Simulation summary

At the HSE12s level, the (110) surface of RhAuCuZn (F-43m) (4.3 Å film) shows a work function of 4.7 eV.

According to r2SCAN, the (1 1 0) surface plane of VRuIrGa (F-43m, No. 216) (4.2 Å thick film) has a work function of 4.8 eV.

According to BEEF-vdW, the (1 1 0) surface plane of double perovskite Ba2YMoO6 (5.9 Å thick film) has a work function of 3.4 eV.

At the HSEsol level, a thin film exposing the (100) face of Ba2TaAs3 (roughly 13 angstroms thick, using the ordered phase's crystallographic axes) (remark: doubtful: this k-mesh is coarse for a metal) shows a work function of 2.3 eV.